Calculated properties

Rb₂AgF₆ (I4/mmm)
functional: r²SCAN
mean electron effective mass: 3.10 electron masses

Y₆RuCu₅ (Cmmm)
functional: r²SCAN
remark: metallic, and in good metals electrons carry most of the heat
bulk over shear modulus: 2.18
longitudinal sound speed: 4.49 km/s
transverse sound speed: 2.39 km/s
mean sound speed: 2.67 km/s
Debye temperature: 291 K
minimum lattice thermal conductivity: 0.69 W/(m K)

CeMn₂UO₈ (I4̄)
functional: r²SCAN+U
calculated least direct gap: 0.72 eV
calculated band gap with spin-orbit coupling: 0.70 eV

K₂NaInSb₂ (Cmce)
functional: r²SCAN+rVV10
field gradient Vzz (Na): -0.129 ×10²¹ V/m²
field gradient's asymmetry (Na): 0.98
quadrupole coupling size (Na): 0.324 MHz
highest NQR line (Na): 0.186 MHz
field gradient Vzz (In): -1.09 ×10²¹ V/m²
field gradient's asymmetry (In): 0.28